(2×1) reconstruction of clean Si(001), gain peak (mostly the scissor of NH2 bonded to Si) in the infrared difference spectrum (after less before, reacting groups only, field normal to the surface, 20 cm-1 line width) of the step NH3(g) → NH2* + H* (at the two atoms of one dimer (bare Si and bare Si)), 2.4 nm² cell | r2SCAN+rVV10 (remark: not checked against measurements; the product may have lower forms) | increase in infrared intensity per cell (equivalent single line of the same height): 43 km/mol
α-cristobalite SiO2(101) with 4.9 single silanols per nm², gain peak (mostly the bend of OH bonded to Hf and Si) in the infrared difference spectrum (after less before, reacting groups only, field normal to the surface, 20 cm-1 line width) of the step Al-O-H* + HfCl4 → Al-O-HfCl3* + HCl (earlier: AlMe3 monomer binds at O-H and loses Me as CH4, then H2O replaces the grafted group's Me with OH, releasing CH4 (twice)), 1.6 nm² cell | r2SCAN+rVV10 (remark: not checked against measurements; the product may have lower forms) | increase in infrared intensity per cell (equivalent single line of the same height): 82 km/mol